First-principles data

MoPt2-type Pt2V, (100)-plane biaxial strain: -1.2% by MEAM (force field) -> elastic strain energy 7.933 meV per atom, average in-plane stress (σxx + σyy)/2 (tensile > 0) -7.649 GPa
ZnHgSe2 (P3m1, No. 156), ε_biax = +1.6% in the (10-10) plane, all other strains zero by Stillinger-Weber (force field) -> elastic strain energy 5.170 meV per atom, average in-plane stress (σxx + σyy)/2 (tensile > 0) 2.013 GPa
MoSeS (molybdenum sulfide selenide) (P-3m1, No. 164), (0001)-plane biaxial strain: -0.8% by PET-OMat-S+D3(BJ) (machine-learned potential) -> elastic strain energy 1.729 meV per atom, average in-plane stress (σxx + σyy)/2 (tensile > 0) -1.930 GPa
Al3P2As (P3m1, No. 156), uniaxial strain ∥ [0001]: +0.5% by DFT (PBEsol) -> elastic strain energy 0.225 meV per atom, axial stress under uniaxial loading (tensile positive) 0.730 GPa